DFT results

Crystal, Symmetry, System, Functional, Remark, Electron capture cross section by direct multiphonon emission at room temperature for the defect in charge state -1 [cm²]
anatase TiO2, "I41/amd, #141", "Co replacing Ti, net spin 4 μB at charge -1 and 3 μB at charge -2", r2SCAN + one-dimensional multiphonon theory with HSE06 coupling, "a real capture probably passes through an excited state; from an extrapolated curve; such values missed their lab check badly, and real capture can be far faster", 4.9e-16